| compound | symmetry | case | method | remark | result |
|---|---|---|---|---|---|
| 4H-SiC | - | Ta substituting for C, 4H polytype, quasi-cubic (k) C site, charge +3, Ta relaxed off the site, like an interstitial beside a vacancy, no free-carrier scattering, 1e20 defects/cm³ | PBEsol (partly with r2SCAN force constants) + T-matrix and Boltzmann transport | the same calculation in r2SCAN missed its lab check on dopants that give free carriers; from a small supercell, whose images affect the defect strongly | mean phonon-defect scattering rate from the mass change alone (2 THz) 5.0 ns⁻¹; mean phonon-defect scattering rate from the mass change alone (3 THz) 69 ns⁻¹; mean phonon-defect scattering rate from the mass change alone (4 THz) 760 ns⁻¹; mean phonon-defect scattering rate from the mass change alone (6 THz) 120 ns⁻¹; mean phonon-defect scattering rate from the mass change alone (8 THz) 60 ns⁻¹; mean phonon-defect scattering rate from the mass change alone (12 THz) 86 ns⁻¹ |
| intermediate 2 of the SiF<sub>3</sub>-NHSiH<sub>3</sub> + H<sub>3</sub>PO<sub>4</sub> reaction (Si–N cleavage, aqueous, silicon nitride cluster model) | - | no further explicit waters, etchant at 1 mol/L, associative path; at this point: adduct | ωB97M-V/SMD//B3LYP-D4 | - | Si-N Wiberg bond order (bond to the leaving group) 0.47; intrinsic atomic orbital charge on the central Si 2.03 e; intrinsic atomic orbital charge on the leaving N -0.95 e; Si-O Wiberg bond order (new bond) 0.62 |
| α-cristobalite SiO2(101) with 4.9 single silanols per nm² | - | reaction O-Ge(OMe)3* + H2O → O-Ge(OH)(OMe)2* + MeOH (co-reactant's ligand exchange; following O-H* + Ge(OMe)4 → O-Ge(OMe)3* + MeOH; the grafted Ge is bonded to one O of the surface), 1.63 nm² cell | transition-state theory on HSE06-D3(BJ)//r2SCAN+rVV10 with a ωB97M-V cluster correction | r2SCAN+rVV10 missed its lab check on barriers; a higher saddle may lie on the way; this method's largest rise lies between other states | log10 of the rate of crossing the barrier in s⁻¹ (from the gas at 1 Torr, per free site, 100 °C) -0.2; log10 of the rate of crossing the barrier in s⁻¹ (from the gas at 1 Torr, per free site, 200 °C) 0.3; log10 of the rate of crossing the barrier in s⁻¹ (from the gas at 1 Torr, per free site, 300 °C) 0.6; log10 of the rate of crossing the barrier in s⁻¹ (from the gas at 1 Torr, per free site, 400 °C) 0.9; log10 of the rate constant of crossing the barrier in s⁻¹ (from the adsorbed state, 100 °C) 1.6; log10 of the rate constant of crossing the barrier in s⁻¹ (from the adsorbed state, 200 °C) 4.0 |
| Mo(110) slab with a p(2×1) array of O adatoms in threefold-coordinated hollows (½ monolayer) | - | surface Mo atom (bonded to O and 10 Mo, and to F of the adsorbate; 1.2 Å below the adsorbate-free surface's top heavy atom; one of 3 alike) beside reacted ClF3 (split into Cl (on Mo) and 3 × F (on Mo)), coverage 0.89 per nm² | PBEsol ΔSCF on r2SCAN+rVV10 geometries | its lab check passed, but had no case like this; other products may be lower | core-level Mo 3d5/2 binding energy (from the Fermi level, calibrated to one measured line) 228.15 eV; core-level Mo 3d5/2 binding-energy shift (relative to the substrate's own line) 0.26 eV |
| bare Ru(0001) | - | band of the C-O stretch of CO bonded to Ru (one mode per cell) at the reacting site after the step CoCp(CO)2 → Co(C5H5)(CO)* + CO*, 1.0 nm² cell | DFT (PBEsol) | the product may have lower forms | mean length of the stretching bonds 1.164 Å |
| TaN(001)/a-Al<sub>2</sub>O<sub>3</sub>/TaN(001) stack with 4.8 extra O atoms per nm² | - | Si on Al's site (2.9 Å into the amorphous Al2O3 from the electrode's outer plane; nearest its centre are Si at 0.0 Å, O at 1.6 Å and O at 1.6 Å) in a stack | PBEsol on r2SCAN geometries | atoms' shifts narrowly missed their lab check; one small model of the interface; the stack has a lower, rebuilt form | initial-state O 1s binding-energy shift caused by the defect (one atom 1.6 Å from the defect's centre, the lower in value of 2 sorts there) 0.28 eV; initial-state O 1s binding-energy shift caused by the defect (one atom 1.6 Å from the defect's centre, the higher in value of 2 sorts there) 0.39 eV; initial-state O 1s binding-energy shift caused by the defect (one atom 1.7 Å from the defect's centre, the lower in value of 2 sorts there) 0.67 eV; initial-state O 1s binding-energy shift caused by the defect (one atom 1.7 Å from the defect's centre, the higher in value of 2 sorts there) 0.85 eV; initial-state N 1s binding-energy shift caused by the defect (one atom 3.0 Å from the defect's centre) -0.08 eV; initial-state Al 2p binding-energy shift caused by the defect (one atom 3.1 Å from the defect's centre, the lower in value of 2 sorts there) 0.19 eV |
| precursor complex in the gas-phase ligand metathesis of IrCl₃ with AlH(CH₃)₂ giving IrHCl₂ and Al(CH₃)₂Cl | - | S = 1 | ωB97X-D3(BJ) | - | net spin population on the first reactant's atoms 1.91 |
| Ti2CN | I41/amd | Li migration by the vacancy mechanism, an ordered alloy, on Ti's site, paired with a vacancy of Ti | DFT (r2SCAN) | this method missed its lab check | activation energy of diffusion at a fixed vacancy concentration 3.83 eV |
| amorphous gallium zinc oxide with an atomic Ga:Zn ratio of 1:2 | - | O atom (bonded to 2 Ga and 1 Zn; 3.10 Å from the defect) at an O vacancy (charge 0; the missing O was bonded to 3 Ga and 1 Zn; nearest metals Ga at 1.6 Å, Ga at 1.7 Å, Ga at 2.1 Å, Zn at 2.4 Å and Ga at 3.1 Å) | DFT (r2SCAN) | not checked against measurements; a learned potential made the glass; with the core hole its sign may differ | initial-state O 1s binding-energy shift (relative to its element's mean in the defect-free film) 0.18 eV; initial-state O 1s binding-energy shift (relative to the same atom without the defect) -0.09 eV |
| 2H-WS<sub>2</sub> | - | H interstitial, net spin 0 μB at charge +1 and 1 μB at charge 0, in a metastable form at charge +1 | DD-r2SCAN | one vibration describes it poorly; such barriers missed their lab check, and real ones can be far lower | classical capture barrier from the configuration-coordinate curves (hole capture at charge 0) 0.22 eV |
| amorphous In-Zn oxide (In:Zn = 1:2) | - | O atom (bonded to 1 In and 3 Zn; 2.68 Å from the defect) at an O vacancy holding one H (charge -1; as H on metal; the missing O was bonded to 2 In and 2 Zn; nearest metals Zn at 1.9 Å, In at 1.9 Å, Zn at 2.4 Å, In at 2.6 Å and Zn at 3.0 Å) | HSE06 on r2SCAN geometries | such values missed their lab check; a learned potential made the glass; it may ionize in a larger cell; metals trap two of the electrons, and in HSE06 such forms are almost never as stable as charge +1 | quadrupole coupling C_Q of ¹⁷O -2.08 MHz |
| bare Si0.5Ge0.5(100), with buckled dimers (p(2×2)) | - | O atom (bonded to C) of intact adsorbed CO, coverage 0.82 per nm² | PBEsol ΔSCF on r2SCAN+rVV10 geometries | one random arrangement of the alloy; less sure, as electrons probably drifted into a level that the hole pulls down | core-level O 1s binding energy (from the vacuum level of the adsorbate-free surface, calibrated to one measured line) 538.08 eV |
| a-Si<sub>3</sub>N<sub>4</sub> with 4.3 F/nm² and 4.3 NH/nm² | - | surface Si atom (bonded to 3 N, and to O of the adsorbate; 1.7 Å below the adsorbate-free surface's top heavy atom) beside reacted O3 (split into O (on N) and O2 (on Si)), coverage 0.86 per nm² | HSE06 ΔSCF on r2SCAN+rVV10 geometries | its lab check passed, but had no case like this; one small patch, and a learned potential made the glass; the surface is metastable, as it has a lower form; other products may be lower | core-level Si 2p3/2 binding energy (from the vacuum level of the adsorbate-free surface, calibrated to one measured line) 107.20 eV; core-level Si 2p3/2 binding-energy shift (relative to the substrate's own line) 0.11 eV |
| SiH<sub>3</sub> on iridium(111) with a Me-amd precoverage of 2.5 per nm² | - | 1.61 nm² cell, Me-amd: N,N'-dimethylacetamidinate | optB88-vdW//rev-vdW-DF2 | the same calculation in rev-vdW-DF2 missed its lab check on clean surfaces; a bond is so stretched that an adsorbate may be little more than its pieces | formation energy (against SiH4(g) and H2(g)) -1.88 eV |
| BN | F-43m | N on B's site, charge +1, spin 1/2, about C3v symmetry, nucleus: B with 4 N at 1.54 to 1.63 Å, 3.12 Å from the atom with the most spin, mean of 6 alike | DD-PBE0 on HSE06 geometries | - | isotropic ¹¹B hyperfine coupling a 0.73 MHz; axial ¹¹B hyperfine coupling b (A∥ = a + 2b) 0.84 MHz; quadrupole coupling eQVzz/h of ¹¹B 0.98 MHz; net spin on the atom (in its Voronoi cell) 0.002 electrons |
| wurtzite AlN | P63mc | Zn on Al's site next to interstitial H, charge +1, spin 1/2, about Cs symmetry, nucleus: Al with 4 N at 1.86 to 1.94 Å, 1.94 Å from the atom with the most spin | r2SCAN on HSE06 geometries | - | quadrupole coupling eQVzz/h of ²⁷Al 6.93 MHz; net spin on the atom (in its Voronoi cell) 0.000 electrons |
| monoclinic ZrO2 | P21/c | Ti on Zr's site, charge -1, spin 1/2, about C1 symmetry, nucleus: O with 3 Zr at 2.13 to 2.25 Å and 1 Ti at 2.20 Å, 2.2 Å from the atom with the most spin | r2SCAN on HSE06 geometries | in a test radical the isotropic part was over 25% off the all-electron value | isotropic ¹⁷O hyperfine coupling a 1.06 MHz; axial ¹⁷O hyperfine coupling b (A∥ = a + 2b) -1.48 MHz |
| SiH<sub>3</sub>SiH<sub>2</sub>(a) → SiH<sub>3</sub>(a) + SiH<sub>2</sub>(a) at the Si-terminated Mo<sub>5</sub>Si<sub>3</sub>(110) surface | - | - | harmonic transition-state theory on optB88-vdW//rev-vdW-DF2 | the same calculation in rev-vdW-DF2 missed its lab check on barriers | log10 of the forward rate constant in s⁻¹ (200 °C) 8.2; log10 of the forward rate constant in s⁻¹ (300 °C) 9.0; log10 of the forward rate constant in s⁻¹ (400 °C) 9.5 |
| gas-phase dissociative electron attachment e⁻ + Hf(vinyl)(NMe2)3 → Hf(vinyl)(NMe2)2 + NMe2⁻ | - | - | PBE0-D3(BJ)//ωB97X-D3(BJ) | not checked against measurements | thermochemical threshold energy at 0 K 3.62 eV |
| monoclinic HfO<sub>2</sub> | - | Ag interstitial, charge 0, spin 1/2, about C1 symmetry, nucleus: O with 3 Hf at 2.03 to 2.15 Å, 2.56 Å from the atom with the most spin | r2SCAN on HSE06 geometries | this charge is never the stable one; in a test radical the isotropic part was over 25% off the all-electron value | isotropic ¹⁷O hyperfine coupling a -14.8 MHz; axial ¹⁷O hyperfine coupling b (A∥ = a + 2b) -7.25 MHz |
| α-In2Se3-type monolayer of Al2Se3 at the transition state of uniform reversal with its dipole opposite to the polar form's | - | the polar form is taken with its fourfold metal below and sixfold above, in an applied vertical field D/ε0, positive upward, atoms held fixed | DFT (LDA) | not checked against measurements | energy relative to its polar form at -2 V/nm 106.16 meV per 5-atom cell; energy relative to its polar form at -1 V/nm 86.36 meV per 5-atom cell; energy relative to its polar form at -0.4 V/nm 74.51 meV per 5-atom cell; energy relative to its polar form at 0 V/nm 66.63 meV per 5-atom cell; energy relative to its polar form at 0.4 V/nm 58.75 meV per 5-atom cell; energy relative to its polar form at 1 V/nm 46.95 meV per 5-atom cell |
| ferroelectric LiTaO<sub>3</sub> | R3c | Sc substituting for Ta | DFT (r2SCAN) | this charge state isn't settled | Bader charge of the Sc atom (defect charge +2) 2.10 e; Bader charge of the Sc atom (defect charge +1) 2.08 e; Bader charge of the Sc atom (defect charge -2) 2.12 e |
| the reaction SiCl2F2* → SiClF2* + Cl* on Si/Ti-terminated Ti5Si3(0001) | - | - | optB88-vdW//rev-vdW-DF2 | not checked against measurements; the program warned about an electronic state | reaction energy (each species adsorbed separately) -1.80 eV |
| hexagonal La<sub>2</sub>O<sub>3</sub> | P-3m1 | Si–vacancy defect pair (Si<sub>La</sub>–V<sub>O</sub>), charge +2, at a 6-fold site of O, C1 but nearly Cs symmetry | PBEsol at r2SCAN's lattice | - | mean distance from Si to 4 O neighbours (for the defect's Si) 1.670 Å |